DFT results

Task: estimate the r2SCAN result for an ordered substitutional alloy with B occupying 1/8 of the In sites in indium phosphide in F-43m, no. 216 (In7BP8 (F-43m), uncharged cell, pure shear stress on (111) along [11-2], other stresses zero).
Answer: length of the most stretched In–P bond at 0% shear strain 2.614 angstrom, length of the most stretched In–P bond at 1.4% shear strain 2.619 angstrom, length of the most stretched In–P bond at 3.5% shear strain 2.628 angstrom, length of the most stretched In–P bond at 7% shear strain 2.646 angstrom, length of the most stretched In–P bond at 10.5% shear strain 2.666 angstrom and length of the most stretched In–P bond at 14% shear strain 2.688 angstrom